Computed values

rhombohedral Ca2Pd3Zn in R-3m, #166 | DFT-LDA | electronic density of states near the Fermi level (within about 0.2 eV): 0.299 states/eV per atom
tetragonal HfZrN2O in I4mm, #107 | HSE | theoretical lowest direct band-gap energy E_dir: 3.201 eV
Ag2HgSiS2Te2 in Fmm2 | HSE | theoretical VBM–CBM gap: 0.9 eV
triclinic ordered Cu2ZnSiSe2.5S1.5 in P1, #1 | r²SCAN | volume: 20 Å^3/atom
CuAlSiSe4 in I-4 | r²SCAN+D3(BJ)+SOC (remark: doubtful) | effective mass of electrons: 1.05 m_0
cubic MnFeNiGa in F-43m, #216, at 5 gigapascals | r²SCAN | electronic density of states near the Fermi level (within about 0.2 eV): 0.541 states/eV per atom | average v_F: 2.089 10⁵ m/s | spin polarization near E_F: 68.99 % | maximum local spin moment: 3.112 μ_B
MnCoNiMg in F-43m | GGA-PBEsol | C12: 120.1 GPa | C44: 108.5 GPa | maximum local spin moment: 2.864 μ_B | ν (Hill average): 0.283 | polycrystalline P-wave velocity: 6.083 km/s | polycrystalline shear wave velocity: 3.347 km/s
tetragonal BaPdPbSi2 in I4mm, #107, fixed BaPdGeSi2 cell | SevenNet-l3i5 (machine-learned potential) (remark: without LO-TO splitting) | highest-frequency Γ mode without LO–TO splitting: 333 cm-1
orthorhombic RbKAgSb in Ama2, #40 | rev-vdW-DF2 | excess enthalpy over a mechanical mixture of Cmcm Rb2AgSb and Cmcm K2AgSb: 4.916 meV per atom
tetragonal ScRhCu2 in I4/mmm, #139 | GGA-PBEsol | K_0: 154 GPa
tetragonal NbPt in P4/mmm, #123 | r²SCAN-L | electronic density of states near the Fermi level (within about 0.2 eV): 0.625 states/eV per atom | average v_F: 5.985 10⁵ m/s
AcAg2BSe2S2 in C2 | SevenNet-0 (machine-learned potential) | volume: 22 Å^3/atom
tetragonal MnRh2Al3 in P4/mmm, #123, +0.75% equibiaxial strain in (001) | DFT-LDA | electronic density of states near the Fermi level (within about 0.2 eV): 0.473 states/eV per atom | spin polarization near E_F: -65.52 % | maximum local spin moment: 1.448 μ_B | strain energy E_s: 1.438 meV per atom | avg. in-plane stress (+ = tension): 2.659 GPa
monoclinic ordered Sn0.5Si2.5N4 in Pm, #6 | PET-OMAD-S+D3(BJ) (machine-learned potential) | volume: 11 Å^3/atom
hexagonal SrPdSb in P-6m2, #187 | HSE | K_0: 56 GPa
trigonal Ga2AlPSb2 in P3m1, #156 | LAK | volume: 27 Å^3/atom
trigonal NaRhS2 in P-3m1, #164, ε_[11-20] = +1%, uniaxial | r²SCAN+D3(BJ)-ATM | static dielectric constant: 12
ThCr2Si2-type LaNi2As2 | r²SCAN | volume: 17 Å^3/atom
SiC in P63/mmc | TPSS | electronic density of states near the Fermi level (within about 0.2 eV): 0.104 states/eV per atom
ZrPdNiGa in F-43m | DFT-LDA | electronic density of states near the Fermi level (within about 0.2 eV): 0.735 states/eV per atom | average v_F: 3.595 10⁵ m/s
hexagonal La2Pd2GaAs in P-6m2, #187 | GGA-PBEsol | formation enthalpy: -1.0 eV atom⁻¹
tetragonal CaIr2SiP in I4mm, #107 | DFT-LDA | electronic density of states near the Fermi level (within about 0.2 eV): 0.317 states/eV per atom
tetragonal K2SrSnTe4 in I-42m, #121, ε_[100] = +1.5%, uniaxial | DFT-LDA | strain energy E_s: 0.729 meV per atom | uniaxial stress σ (positive in tension): 0.473 GPa
rhombohedral NbMo2CrO6 in R3, #146, fixed VMo2CrO6 cell | MS1 (remark: doubtful: the run may have ended in a false, metastable or unconverged electronic or spin state) | electronic density of states near the Fermi level (within about 0.2 eV): 0.371 states/eV per atom | maximum local spin moment: 0.002 μ_B